Computed values

According to AM05, ordered LiGaSe1.5S0.5 (No. 5) (remark: doubtful: it includes the strain energy of another functional's geometry) has an energy relative to the composition-weighted average of LiGaS2 and LiGaSe2 in their I-42d forms of 2.604 meV per atom.